| formula | system | method | remark | Arrhenius activation energy at 400 °C, relative to the adsorbed state [eV] | log10(k/s⁻¹) from the adsorbed state at 400 °C | common logarithm of the rate coefficient for the reverse process (per second) at 400 °C | −k_B d ln k_des/d(1/T) of the gaseous product at 400 °C [eV] | lg(k_des/s⁻¹) for gaseous product desorption, T = 400 °C | log10 of the reactive sticking coefficient at 400 °C |
|---|---|---|---|---|---|---|---|---|---|
| non-crystalline SiO2 with 4.1 surface OH groups per square nanometer | reaction O-H* + MoCl5 → O-MoCl4* + HCl at a full inhibitor layer of pinacolborane (bound by HBpin + H* → BC6H12O2* + H2; 2.8 per nm²), less one molecule per cell,, 1.45 nm² cell, gas at 10 Pa | transition-state theory on rev-vdW-DF2//r²SCAN+rVV10 | not checked against measurements; one patch of a glass that a learned potential made; the slab has a lower form; with estimated vibrations | 0.97 | 4.8 | 8.7 | 0.24 | 12.5 | -7.8 |